1. Cu3AsS4 in No. 215, temperature: 300 K: r2SCAN frequency ω at which the normalized cumulative κ_L of 100 nm grains reaches 50% 59 cm-1, frequency ω at which the normalized cumulative κ_L of 100 nm grains reaches 90% 126 cm-1
2. Ca4Mn2O7 in No. 64: r²SCAN+U and HSE06 wavenumber ν̃ of the most intense IR line 444 cm-1, band strength A of the most intense IR absorption 1610 km/mol, combined IR intensity of all vibrational modes 10251 km/mol, highest infrared-active longitudinal optical mode frequency 812 cm-1